Experiment gives CaWO4 (tetragonal, I41/a) a refractive index of 1.92 (anisotropic). CaWO4 (calcium tungsten oxide) (P2/c, #13) was studied in HSE06+BSE, where its lowest direct exciton binding energy equals 1.402 eV, its lowest dipole-allowed exciton energy equals 3.663 eV and its n at 589 nm including e–h interaction equals 2.141.

LaAgSeTe (R-3m, #166) was studied in mBEEF, where its E_f equals -1.35 eV/atom.

intermetallic HfHgCu4 (F-43m, #216) was studied in WC, where its longitudinal sound velocity v_l (polycrystalline) equals 4.884 km s⁻¹, its polycrystalline shear wave velocity equals 2.653 km s⁻¹ and its Debye temperature derived from elastic moduli equals 369.0 K.

Within HSE06, TaRu2Ge (tantalum ruthenium germanide) (Fm-3m, #225) is found to have a V/N of 14.5 A^3/atom.

NaMoGa2F6 (Fm-3m) was studied in optB86b-vdW, where its net magnetization equals 0.30 μB/atom.

Within DD-r²SCANH, CdN6 (cadmium nitride) (C2, #5) (-1.2% uniaxial strain along [100]) is found to have a calculated bandgap of 4.79 eV.

Sr2CaTe3 (P-3m1) was studied in WC, where its m_h* (harmonic average over directions) equals 0.331 m_e.

PbMg2SeTe2 (Cm, #8) was studied in r2SCAN, where its calculated direct gap E_g,dir equals 2.187 eV.

Within rev-vdW-DF2, intermetallic RuMo5Al2 (P-4m2, #115) is found to have a calculated bandgap of 0.00 eV.

Ga2PBi (P3m1, #156) was studied in r2SCAN (remark: without LO-TO splitting), where its highest-frequency Γ mode without LO–TO splitting equals 333 cm-1.

In4NPAs2 (P-42m, #111) was studied in PBEsol (remark: without LO-TO splitting), where its highest-frequency Γ mode without LO–TO splitting equals 416 cm-1.

ZrGeO4 (Cmmm, #65) (-3% biaxial strain in the (001) plane) was studied in HSE06, where its calculated direct gap E_g,dir equals 3.222 eV.